crystal  symmetry  case  method  remark  isotropic ¹⁷⁷Hf hyperfine coupling a [MHz]  axial ¹⁷⁷Hf hyperfine coupling b (A∥ = a + 2b) [MHz]
HfO2  Pca21  Zr on Hf's site next to a vacancy of O, charge +1, spin 1/2, on the O site with 3 Hf at a mean 2.10 Å, about C1 symmetry, nucleus: Hf with 6 O at 2.03 to 2.18 Å, 3.88 Å from the atom with the most spin  DFT-HSE06  the electron may be partly the host's own; the isotropic part lacks core polarization  95.5  7.76
HfZrO4  Pc  N on O's site next to Si on Hf's site, polar orthorhombic phase, Hf and Zr in alternate (001) planes, charge 0, spin 1/2, on the O site with 2 Hf and 1 Zr at a mean 2.11 Å, about C1 symmetry, nucleus: Hf with 6 O at 2.10 to 2.22 Å and 1 N at 2.25 Å, 2.25 Å from the atom with the most spin  DD-PBE0 on HSE06 geometries  this charge is never the stable one; the isotropic part lacks core polarization  -20.1  -0.65
θ-Al2O3  C2/m  Hf on Al's site next to interstitial H, charge -1, spin 1/2, on the Al site with 6 O at a mean 1.93 Å, about Cs symmetry, nucleus: Hf with 1 H at 1.96 Å and 6 O at 2.03 to 2.30 Å, part of the defect and with the most spin  DD-PBE0 on HSE06 geometries  hardly checked against measurements for such a metal; the orbital term is left out, and may be large; the isotropic part lacks core polarization  90.3  -12.7
HfSiO4  I41/amd  F on O's site next to Ti on Hf's site, charge 0, spin 1/2, about Cs symmetry, nucleus: Hf with 8 O at 2.11 to 2.27 Å, 3.57 Å from the atom with the most spin  r2SCAN on HSE06 geometries  hardly checked against measurements for such a metal; the isotropic part lacks core polarization  9.92  0.42